1. the gas-phase ion-pair formation e⁻ + TeH(SMe) → TeH⁻ + SMe⁺ + e⁻: B2GP-PLYP-D3(BJ)//ωB97X-D3(BJ) (remark: not checked against measurements) thermochemical threshold energy at 0 K 9.21 eV
2. T-phase (P42/nmc) HfO2 (101) film with 5 layers of metal ions and vacuum on both sides, planes indexed using lattice constants 3.6, 3.6, 5.2 Å, after adsorption of 3 H2O on each face of the 45 Å² cell: one-shot HSE06 on r2SCAN+rVV10 orbitals and geometries (remark: not checked against measurements) energy of the crystal that it was cut from relative to the bulk monoclinic (P21/c) phase 155.5 meV per cation
3. interstitial N2 in a-InGaZnO4 (cooling rate 3 K/ps), void-adjacent sites (mean), Fermi energy at the CB minimum, w.r.t. N2 gas: HSE (remark: a learned potential made the glass; not checked against measurements; without dispersion) formation energy (charge 0) 1.38 eV
4. one Ru atom on free-standing pristine graphene, at 6% biaxial tension: rev-vdW-DF2 on r2SCAN+rVV10 geometries (remark: not checked against measurements) barrier to pass through the sheet from where it lands 3.57 eV
5. Si(110):H (1 H per top Si), etch step (*Si)(*SiH)2SiF + HF(g) → (*Si)(*SiH)SiF2 + *SiH2 (HF breaking the Si-Si chain bond), in-plane cell area of 1.25 nm²: rev-vdW-DF2//r2SCAN+rVV10 (remark: r2SCAN+rVV10 missed its lab check on barriers) activation barrier (from the adsorbed state) 1.75 eV, transition-state energy (relative to the separated reactants) 1.48 eV, reverse barrier 1.75 eV
6. monoclinic ZrO2 in P21/c, C on Zr's site, neutral, C relaxed off the site, like an interstitial beside a vacancy, 1e20 defects/cm³: HSE06 (partly with r2SCAN force constants) + T-matrix and Boltzmann transport (remark: the same calculation in r2SCAN missed its lab check; the host's anharmonic force constants fit less well than usual) mean phonon-defect scattering rate from the mass change alone (1.5 THz) 0.32 ns⁻¹, mean phonon-defect scattering rate from the mass change alone (2 THz) 0.97 ns⁻¹, mean phonon-defect scattering rate from the mass change alone (3 THz) 5.0 ns⁻¹, mean phonon-defect scattering rate from the mass change alone (4 THz) 16 ns⁻¹, mean phonon-defect scattering rate from the mass change alone (6 THz) 64 ns⁻¹, mean phonon-defect scattering rate from the mass change alone (8 THz) 63 ns⁻¹
7. wurtzite GaN in P63mc, Hf on Ga's site next to a vacancy of Ga, in the lowest form on its migration path: HSE (remark: a rival form or path lies close; not checked against measurements) relaxation volume (charge -2, Fermi level at the valence band top) 8.5 Å³, relaxation volume (charge -2, Fermi level at the conduction band bottom) -3.7 Å³
8. clean Mo(110), full inhibitor layer of methoxytrimethylsilane (bound by SiMe3(OMe) → SiC4H11O* + ½ H2), surface cell area 1.54 nm², 2.6 molecules nm⁻²: r2SCAN+rVV10 (remark: this method missed its lab check on layers' densities and losses) mean reaction energy per molecule -1.19 eV, reaction energy of putting back the most weakly held molecule -1.10 eV
9. amorphous In-Ga oxide (In:Ga = 1:1), Ga atom (bonded to 5 O at 1.92 to 2.01 Å), defect-free, quenched sample 1: r²SCAN (remark: such values missed their lab check; a learned potential made the glass) quadrupole coupling C_Q of ⁷¹Ga 11.4 MHz, field-gradient asymmetry η 0.61
10. gas-phase dissociation InF3(thf)⁺ (rearranged) → InF2(thf)⁺ + F, thf: tetrahydrofuran: ωB97M-V//ωB97X-D3(BJ) (remark: not checked against measurements) dissociation energy at 0 K 2.31 eV
11. Ir_Ni defect 0.3 Å beneath the Ni/Si-terminated (111) surface of NiSi, crystal axes b, a, c in order of increasing length: BEEF-vdW on rescaled rev-vdW-DF2 geometries (remark: the same calculation in rev-vdW-DF2 missed its lab check on pure metals) substitution energy (Ir taken from solid Ir, Ni returned to ferromagnetic solid Ni) -0.57 eV, segregation energy (from the like site 4.0 Å deep, negative if this site is favored) -0.22 eV
12. clean Ru(0001), reaction [C5H14NSi]* + Ru(EtCp)2 → EtCp* + [C5H14NSi]Ru(EtCp)* (Ru(EtCp)2 = bis(ethylcyclopentadienyl)ruthenium) at a full inhibitor layer of (dimethylamino)trimethylsilane (bound by SiMe3(NMe2) → SiC5H14N* + ½ H2; 1.9 per nm²), surface cell area 1.57 nm², p = 10 Pa: transition-state theory on r2SCAN+rVV10 (remark: not checked against measurements; from a constrained structure, not a true saddle; with estimated vibrations) log10 of the prefactor of the reaction from the adsorbed state in s⁻¹ (250 °C) 12.7, log10 of the rate constant of the reaction from the adsorbed state in s⁻¹ (250 °C) -33.6
13. cyclo[CH2CH2CH2CHCH] adsorbed on Si/Ti-terminated C54-TiSi2(131) (axes a < b < c): r2SCAN+rVV10//rev-vdW-DF2 (remark: the same calculation in rev-vdW-DF2 missed its lab check on binding energies) harmonic free energy of adsorption at 10 Pa (200 °C) -0.01 eV, harmonic free energy of adsorption at 10 Pa (300 °C) 0.27 eV, harmonic free energy of adsorption at 10 Pa (400 °C) 0.55 eV
14. the gas-phase ion-pair formation e⁻ + TaCl5(SMe2) → TaCl5⁻ + Me2S⁺ + e⁻: PBE0-D3(BJ)//ωB97X-D3(BJ) (remark: not checked against measurements) thermochemical threshold energy at 0 K 6.92 eV
15. free-standing wurtzite (P6_3mc) AlN(11-20) slab with 10 cation layers, without adsorbed species: PBEsol on r2SCAN+rVV10 geometries (remark: not checked against measurements) surface energy (mean of both faces) 2.44 J/m2, energy relative to the bulk wurtzite (P63mc) phase 407.3 meV per cation, magnitude of the difference between its faces' vacuum levels 0.00 eV
16. vitreous SiO2, one He atom, in the ring of 6 Si and 6 O forming one cell's limiting constriction, whose centre lies 2.31 Å from the nearest atom of the undistorted network, shortest contact 2.47 Å for He···O: r2SCAN on r2SCAN+rVV10 geometries (remark: not checked against measurements; a learned potential made the glass) barrier to permeation (highest point of the easiest path through the glass, relative to the free gas) 0.19 eV, barrier to diffusion (highest point of the easiest path through the glass, relative to the lowest site) 0.20 eV
17. V_N in a stack of (001) m-HfO2 between (001) TaN electrodes, within the electrode, d = 4.2 Å from interface 1, site with 6 Ta bonds, 7.5×10¹³ cm^-2: r²SCAN (remark: one site in one model) shortest distance across the vacancy, Ta-Ta 2.84 Å
18. WSi2 in I4/mmm, no. 139, B at a vacancy trap on the Si sublattice, B adjacent to 5 Si and 5 W, including the cost of creating the vacancy, alpha-rhombohedral boron as B source, elemental reservoir for the removed Si: PBEsol on rescaled r2SCAN geometries (remark: not checked against measurements; vacancy energies converge slowly with the cell's size in this crystal) solution energy (without zero-point energy) 1.54 eV
19. β-Si3N4(0001) with 6.0 NH2 and 6.0 NH per nm², C atom (in C2H11AlHfN3; bonded to 3 H and Al; C-Al 1.97 Å) of the adsorbed product of the step Hf-N-H* + AlMe3 → Hf-N-AlMe2* + CH4 (earlier: HfCl4 binds at N-H and loses Cl as HCl, then NH3 replaces the grafted group's Cl with NH2, releasing HCl (three times)), coverage 0.67 per nm²: r2SCAN ΔSCF on r2SCAN+rVV10 geometries (remark: its lab check passed, but had no case like this; the product may have lower forms) core-level C 1s binding energy (from the vacuum level of the adsorbate-free surface, calibrated to one measured line) 286.82 eV
20. Mg-Ti co-doped wurtzite GaN with 25% Mg and 25% Ti on the cation sites, zero pressure, one Ga24Mg12Ti12N48 SQS: HSE (remark: not checked against measurements) lattice constant a 3.261 Å, lattice constant c 5.168 Å
21. HfO2/nitrided-SiO2 gate stack on Si(001), O atom (bonded to 3 Hf at 2.03 to 2.06 Å; 4.8 Å into the amorphous HfO2 from the SiO2/HfO2 interface nearest the channel's lower face) in a stack: HSE06 ΔSCF (remark: atoms' shifts narrowly missed their lab check; one small model of the interface; includes this model's interface dipole) core-level O 1s binding-energy shift (relative to the mean line inside the amorphous SiO2 on the channel's upper face) -1.58 eV
22. the gas-phase dissociative electron attachment e⁻ + SnMe3(CH2SiMe3) → SnMe2(CH2SiMe3) + CH3⁻: PBE0-D3(BJ)//ωB97X-D3(BJ) (remark: not checked against measurements) thermochemical threshold energy at 0 K 2.95 eV
23. wurtzite GaN with Zn on 8.33% of the cation sites and Hf on 8.33% of the cation sites, (0001) film at -2% biaxial strain, one quasi-random Ga40Zn4Hf4N48 cell, single domain: r²SCAN (remark: the same calculation in r2SCAN+rVV10 missed its lab check) piezoelectric constant d33,f of a clamped film (along its normal) 1.93 pm/V
24. the gas-phase dissociative electron attachment e⁻ + SnF2I → SnFI⁻ + F: r2SCAN-D4//ωB97X-D3(BJ) (remark: not checked against measurements) thermochemical threshold energy at 0 K 1.54 eV